HfO₄Ti in Pnc2, Sc-on-Ti substitution (ScTi), site fraction 1/4; HSE06 (remark: doubtful: it includes the strain energy of another functional's geometry); substitution energy E_sub 2.25 eV
CuIr, thin film exposing the (110) face, ~8 Å slab cut parallel to {110} of the tetragonal parent structure, with Ag occupying the outermost Cu sites; r2SCAN; near-Fermi-level density of states (DOS, window half-width ≈ 0.2 eV) 1.006 states/eV per atom
Cu₂GaLa₂ in C2/m; EV93; near-Fermi-level density of states (DOS, window half-width ≈ 0.4 eV) 0.881 states/eV per atom
B₈NbV₇ in C2; HSE12s (remark: doubtful: it includes the strain energy of another functional's geometry); enthalpy of mixing ΔH_mix from the I41/amd end members VB and NbB 38.02 meV per atom
alpha-B₂Mo in P6/mmm, F-on-B substitution (FB), site fraction 1/16; BEEF-vdW; near-Fermi-level density of states (DOS, window half-width ≈ 0.4 eV) 0.469 states/eV per atom
AlCo₂Zr(110) surface in Fm-3m, d_slab = 8.5 Å; HSE12s (remark: doubtful); work function Φ 3.90 eV
Ti2PtSiGe in Pmc21; HSE06; polycrystalline longitudinal sound velocity 5.906 km s⁻¹; polycrystalline shear wave velocity 3.288 km s⁻¹; Debye temperature derived from elastic moduli 441.5 K
Ag₆La₅Sr, thin film exposing the (010) face, parent-cubic {110} orientation, with a thickness of about 8 Å; LDA; work function Φ 3.22 eV
CsH(10-10) surface in P6₃/mmc, d_slab = 14.9 Å; SCAN+rVV10 (remark: doubtful: it includes the strain energy of another functional's geometry); E_surf 0.24 J/m^2
Co₂SnZr₂, thin film exposing the (100) face, thickness ≈ 11 Å, indices referred to the ordered cell; PBEsol; lattice parameter a 3.268 Å; b 7.081 Å; mean distance to the closest neighbouring atom 2.575 Å; thickness between the outermost atoms 9.105 Å
Al₃CoNiPt in P4/mmm, Pd-on-Ni substitution (PdNi), site fraction 1/8; r2SCAN; lattice parameter a 2.844 Å; cell parameter along the c axis 18.66 Å; ⟨d⟩ from the doped site to its 8 NNs 2.562 Å; volumetric strain based on volume per atom 0.897 %
Al₇AsGaP₇ in Cm, neutral interstitial Li atom (Liᵢ), 32-atom cell, chemical potentials of the pure elements; r2SCAN; formation energy 0.53 eV
PPtTm in P-6m2; HSE06; net magnetization 0.47 μB per atom
Hf₃O₇Pb in P2₁/m; AM05 (remark: doubtful: it includes the strain energy of another functional's geometry); E_form -3.11 eV/atom
La2PdCu3As4 in P-4m2, Y substituting for La, 1 in 8; HSE06; substitution energy E_sub 0.71 eV
BiCuPd₁₄ in Amm2, neutral Pd-site vacancy (VPd) (site 5 of 7), supercell of 32 atoms; HSE06; near-Fermi-level density of states (DOS, window half-width ≈ 0.4 eV) 0.889 states/eV per atom
CsLaNaO₆Ru in F-43m; PBEsol+DMFT; largest long-lived d-shell local moment in the paramagnetic state 0.512 Bohr magnetons; largest instantaneous d-shell magnetic moment 1.762 Bohr magnetons; quasiparticle mass enhancement factor m*/m_b 1.278
α-B₃LaO₆, Se-on-O substitution (SeO) (site 1 of 3), site fraction 1/36; HSE06; calculated maximum gap around the Fermi energy 5.543 eV; calculated energy separation between the highest filled and lowest empty states 5.543 eV
AsFe, thin film exposing the (001) face, thickness of about 9 Å, with substitution of the outermost As by Sb; r2SCAN; net magnetization 0.99 μB per atom
Cu₂Mg₄Y(10-11) surface in R-3m, d_slab = 12.2 Å; LDA (remark: doubtful: it includes the strain energy of another functional's geometry); E_surf 1.03 J/m^2
Sc4Co in I4/m, (101) surface, 11.9 Å film; PBEsol; work function Φ 2.96 eV
wurtzite ZnSe in P63mc, Ta substituting for Zn, 6.25% Ta; r2SCAN; total magnetization of the cell 2.926 Bohr magnetons; largest local magnetic moment (spin contribution) 1.527 Bohr magnetons
As₇In₈Sb in I-42m, neutral antisite Sb on the As sublattice (SbAs) (site 2 of 3), 32-atom cell, chemical potentials of the pure elements; rev-vdW-DF2 (remark: doubtful: it includes the strain energy of another functional's geometry); formation energy 0.50 eV
F₆KOs(11-20) surface in R-3, d_slab = 11.3 Å; HSE06; IP 9.11 eV